Simulation summary

[RPBE] Mn on the Al sublattice at the Σ5 (210)[001] symmetric tilt GB of Cu3Au-type Al₃Sc, solute coverage of one atom per 1.12 nm² (remark: not checked against measurements): solute-induced change in the work of separation per solute atom in the Rice-Wang model, lowest-energy site on either fracture surface (negative = embrittling) = 0.60 eV
[RPBE] Ta at the coincidence interface of Ru(0001) with Ta-terminated WC-type TaN(0001), one solute atom per 1.01 nm², matched at 16:13 surface cells, rotated by 13.9°, TaN strained by 2.2% and 2.2% (remark: the same calculation in r2SCAN missed its lab check; an idealized interface, with no sites tried inside the TaN; the conductor would break within itself first): free-surface minus interface segregation energy per solute atom (Rice-Wang, negative = embrittling), with the solute on the Ru fracture surface = -0.28 eV
[RPBE] Al substituting for Co at the coincidence interface of Si-terminated CoSi2(111) with Ti(0001), one impurity atom per 0.86 nm², near-coincidence match of 7:12 surface cells, in-plane rotation 10.9°, misfit accommodated by straining the titanium -2.2% and -2.2% (remark: the same calculation in r2SCAN missed its lab check; an idealized interface, with no sites tried inside the Ti; the partner has distorted; the fracture surfaces are metastable; the interface was relaxed in a higher electronic state; the conductor would break within itself first): change in ideal work of separation per segregant atom, Rice-Wang thermodynamic model, segregant on the CoSi₂ fracture surface (negative if embrittling) = -1.05 eV
[r²SCAN] interstitial C at the metastable form of the coincidence interface of Al-terminated θ-CuAl2(001) with Ta-terminated WC-type TaN(0001), interfacial solute density of one atom per 1.08 nm², 3:15 surface cells in coincidence at 15°, TaN side strained by 0.1% and -3.7% (remark: this method missed its lab check; an idealized interface, with no sites tried inside the TaN; the clean interface may be only metastable; the host has moments that may be an artifact; the conductor would break within itself first; the fracture surfaces are metastable): change in ideal work of separation per segregant atom, Rice-Wang thermodynamic model, segregant on the CuAl₂ fracture surface (negative if embrittling) = -0.25 eV, ΔW_sep/A, solute on the CuAl₂ fracture surface = -0.04 J/m^2
[RPBE] P substituting for W at the coincidence interface of tetragonal WSi2(110) with Ti-terminated TiN(111), one solute atom per 0.71 nm², matched at 4:9 surface cells, rotated by 0.2°, TiN strained by 1.2% and 0.4% (remark: the same calculation in r2SCAN missed its lab check; an idealized interface, with no sites tried inside the TiN; the conductor would break within itself first): change in ideal work of separation per segregant atom, Rice-Wang thermodynamic model, segregant on the WSi₂ fracture surface (negative if embrittling) = -0.89 eV
[r²SCAN] Re solute at the Σ19 (116)/[11̄0] symmetrical tilt grain boundary of bcc Mo, solute coverage of one atom per 0.61 nm² (remark: only its sign was checked against measurements): free-surface minus interface segregation energy per solute atom (Rice-Wang, negative = embrittling), with the solute at its as-cleaved surface site = 0.67 eV, change in ideal work of separation per area, solute remaining where cleavage leaves it = 0.18 J/m^2
[r²SCAN] B segregant at the O-terminated Rh(111)/SiO₂(0001) coincidence interface (SiO₂ as α-quartz), interfacial solute density of one atom per 0.81 nm², 13:4 surface cells in coincidence at 13.9°, SiO₂ side strained by -1.5% and -1.5% (remark: this method missed its lab check; an idealized interface, with no sites tried inside the SiO2; the host has moments that may be an artifact; the fracture surfaces are metastable; the bare oxygen-rich face may have a lower form): free-surface minus interface segregation energy per solute atom (Rice-Wang, negative = embrittling), with the solute on the Rh fracture surface = 1.11 eV, W_sep(segregated) − W_sep(clean), solute on the Rh free surface = 0.22 J/m^2
[PBEsol] interstitial F at the metastable form of the coincidence interface of C54 TiSi2(001) with N-terminated wurtzite AlN(000-1), 0.79 nm² per solute atom, 4:9 coincidence of surface unit cells, 0.1° in-plane rotation, strain in AlN of 2.5% and 1.9%, a-axis shortest and c-axis longest (remark: the same calculation in r2SCAN missed its lab check; an idealized interface, with no sites tried inside the AlN; the clean interface may be only metastable; a lower, rearranged form on a fracture surface isn't counted; the conductor would break within itself first; includes a transfer of charge that parted faces wouldn't have): change in ideal work of separation per segregant atom, Rice-Wang thermodynamic model, segregant on the AlN fracture surface (negative if embrittling) = 1.59 eV
[RPBE] O at the coincidence interface of Cu(111) with Si-terminated 3C-SiC(111), one solute atom per 0.72 nm², matched at 13:9 surface cells, rotated by 13.9°, SiC strained by -1.4% and -1.4% (remark: the same calculation in r2SCAN missed its lab check; an idealized interface, with no sites tried inside the SiC; the conductor would break within itself first): free-surface minus interface segregation energy per solute atom (Rice-Wang, negative = embrittling), with the solute on the Cu fracture surface = 0.71 eV
[r²SCAN] Cu_Al at the Σ5 (310)[001] STGB of CsCl-type NiAl, solute coverage of one atom per 0.78 nm² (remark: not checked against measurements; the host has moments that may be an artifact): solute-induced change in the work of separation per solute atom in the Rice-Wang model, lowest-energy site on either fracture surface (negative = embrittling) = 0.23 eV, change in work of separation per area, solute in the most favourable surface site on either side of the fracture = 0.05 J/m^2, surface binding energy of the solute with respect to a substitutional site in bulk NiAl, most stable site on either fracture surface, negative for binding = -0.29 eV
[RPBE] RuAl (CsCl prototype), Σ3 (111)[11̄0] symmetric tilt grain boundary, S on Ru site, solute coverage of one atom per 0.62 nm² (remark: not checked against measurements; the fracture surfaces are metastable): solute-induced change in the work of separation per solute atom in the Rice-Wang model, lowest-energy site on either fracture surface (negative = embrittling) = -2.64 eV
[r²SCAN] S substituting for Si at the coincidence interface of tetragonal MoSi2(110) with β-Si3N4(0001), one solute atom per 0.53 nm², matched at 3:1 surface cells, rotated by 29.9°, Si3N4 strained by 3.1% and 2.8% (remark: this method missed its lab check; an idealized interface, with no sites tried inside the Si3N4; the fracture surfaces are metastable): change in ideal work of separation per segregant atom, Rice-Wang thermodynamic model, segregant on the MoSi₂ fracture surface (negative if embrittling) = 0.42 eV, ΔW_sep/A, solute on the MoSi₂ fracture surface = 0.13 J/m^2
[PBEsol] F at the coincidence interface of Ir(111) with β-Si3N4(0001), one solute atom per 1.60 nm², matched at 25:3 surface cells, rotated by 30°, Si3N4 strained by 3.2% and 3.2% (remark: the same calculation in r2SCAN missed its lab check; an idealized interface, with no sites tried inside the Si3N4): free-surface minus interface segregation energy per solute atom (Rice-Wang, negative = embrittling), with the solute on the Ir fracture surface = -0.24 eV
[RPBE] interstitial oxygen at the (101) twin boundary in C54 TiSi₂, 1 solute atom per 0.80 nm², axes chosen with a < b < c (remark: not checked against measurements): solute-induced change in the work of separation per solute atom in the Rice-Wang model, lowest-energy site on either fracture surface (negative = embrittling) = -2.87 eV
[r²SCAN] Cu on the W site at the (114)[11̄0] symmetric tilt grain boundary in C11b WSi₂, solute coverage of one atom per 0.82 nm² (remark: not checked against measurements): solute-induced change in the work of separation per solute atom in the Rice-Wang model, lowest-energy site on either fracture surface (negative = embrittling) = -1.17 eV, change in work of separation per area, solute in the most favourable surface site on either side of the fracture = -0.23 J/m^2, surface binding energy of the solute with respect to a substitutional site in bulk WSi₂, most stable site on either fracture surface, negative for binding = -2.95 eV
[RPBE] Ag at the Σ9 (114)[1-10] symmetric tilt grain boundary in fcc Cu, one solute atom per 1.08 nm² (remark: only its sign in r2SCAN was checked against measurements): solute-induced change in the work of separation per solute atom in the Rice-Wang model, lowest-energy site on either fracture surface (negative = embrittling) = -0.25 eV